DFT results

interstitial H near the interface of amorphous HfO2 on amorphous Al2O3, 2.7 Å into the amorphous HfO2 from interface 1, bonded to 1 O at charge +1, bonded to 2 Hf at charge -1 by r²SCAN (remark: one site in one model; a metastable level in HSE06; includes a wider rearrangement of the stack; the H stays a proton, with its electrons on the stack's own atoms; its depth differs with its charge; the same calculation in HSE06 missed its lab check) → trap energy ET − EV for the +1/0 transition, with respect to the a-HfO2 valence band 4.12 eV
N-decorated O vacancy near the interface of amorphous HfO2 on amorphous SiO2, 0.3 Å into the a-HfO2 from interface 1 by r²SCAN (remark: one site in one model; the glass itself may hold the carrier; the same calculation in HSE06 missed its lab check) → trap energy ET − EV for the +2/+1 transition, with respect to the a-HfO2 valence band 0.20 eV, trap energy ET − EV for the +1/-1 transition, with respect to the a-HfO2 valence band 0.77 eV